DFT results

Calculations on MoTe2 (C2/m) with PBEsol+DMFT yield a largest lasting moment of a d shell in the paramagnet of 0.056 μB, a largest instantaneous moment of a d shell of 1.752 μB and a mass enhancement of the quasiparticles of 1.065.
Calculations on tetragonal perovskite potassium manganese fluoride (I4/mcm) (uniaxial [001] strain of +3%, laterally clamped) with PBEsol+DMFT (remark: not the ground state) yield a largest lasting moment of a d shell in the paramagnet of 4.915 μB and a largest instantaneous moment of a d shell of 4.924 μB.
Calculations on MnBeSeTe (P3m1) with PBEsol+DMFT yield a largest lasting moment of a d shell in the paramagnet of 4.511 μB and a largest instantaneous moment of a d shell of 4.553 μB.
Calculations on Cr2PtB2 (Immm) with PBEsol+DMFT (remark: not the ground state) yield a largest lasting moment of a d shell in the paramagnet of 0.519 μB, a largest instantaneous moment of a d shell of 2.071 μB and a mass enhancement of the quasiparticles of 1.483.